DFT results

With MACE-MPA-0 (machine-learned potential), we obtain for RuSn4P4 (space group P1) (remark: without LO-TO splitting) a highest optical phonon frequency at Γ of 336 cm^-1.